Calculated properties

With r²SCAN+rVV10, we obtain for the etch step (*O)3Si(CH3) + HF(g) + NH3(g) → (*O)3SiF + CH4(g) + NH3(g) (HF replacing CH3, with NH3 as the proton's relay) on (101) face of α-cristobalite SiO2 carrying 4.9 Si-CH3 per nm² (1.63 nm² cell) (remark: this method missed its lab check on barriers) an activation barrier relative to the adsorbed reactants of 1.53 eV, a transition-state energy relative to the separated reactants of 0.51 eV and a reverse activation barrier with respect to the adsorbed final state of 2.59 eV.
With HSE06-D3(BJ)//r²SCAN+rVV10, we obtain for the reaction Si-H* + ZrI4 → Si-ZrI3* + HI (ligand exchange on a hydrogen-ended surface) on H:Si(100)-2×1 with both atoms of every dimer singly terminated (1.18 nm² cell) (remark: not checked against measurements) an energy barrier relative to the adsorbed reactants of 1.49 eV, a transition-state energy relative to the separated reactants of 0.66 eV, a reverse activation barrier Ea,r with respect to the adsorbed products of 0.09 eV and a largest energy rise from any state to any later state along the reaction coordinate, including product desorption of 1.66 eV.
With HSE06-D3(BJ)//r²SCAN+rVV10, we obtain for the reaction Ti(NMe2)4 → Ti(NMe2)3* + NMe2* (dissociative adsorption) on bare Ge(100), with buckled dimers (p(2×2)) (1.28 nm² cell) (remark: r2SCAN+rVV10 missed its lab check on barriers; a higher saddle may lie on the way; a more strongly bound state lies off this path; the saddle covers only a later part of the step) an activation barrier relative to the adsorbed state of 0.30 eV and an overall energy barrier (largest rise from any state to a later one) of 0.30 eV.